DFT results

Formula  Space group  Functional  Elastic stiffness C11 [GPa]  Elastic stiffness C12 [GPa]  Elastic stiffness C13 [GPa]  Elastic stiffness C33 [GPa]  Elastic stiffness C44 [GPa]  Elastic stiffness C15 [GPa]
LiGaSnF₆  P312  r²SCAN  96.7  49.5  52.3  89.8  32.1  -15.2